Simulation summary

layered hexagonal (held flat) GaN with Mg on 18.8% of the cation sites and compensating vacancies on 6.25% of the N sites, stress-free, one quasi-random Ga39Mg9N45 cell by GGA-PBEsol (remark: not checked against measurements) => a-axis lattice parameter 3.382 angstrom, lattice constant c 4.569 angstrom
zinc blende AlN co-doped with 4.17% Be and 4.17% Sn on the cation sites, zero pressure, one Al₄₄Be₂Sn₂N₄₈ SQS by r²SCAN+rVV10 (remark: not checked against measurements) => a-axis lattice parameter 4.375 angstrom
polar Pca2₁ Hf₀.₅Zr₀.₅O₂ with cation-site fractions of 6.25% Ba and 6.25% W, zero pressure, one Hf₁₄Zr₁₄Ba₂W₂O₆₄ SQS by r²SCAN+rVV10 (remark: not checked against measurements) => a-axis lattice parameter 5.313 angstrom, b lattice parameter 5.098 angstrom, lattice constant c 5.124 angstrom
NaCl-type GaN with 16.7% Zn and 16.7% Sn substitution on the cation sublattice, zero pressure, one Ga₃₂Zn₈Sn₈N₄₈ SQS by GGA-PBEsol (remark: not checked against measurements) => a-axis lattice parameter 4.325 angstrom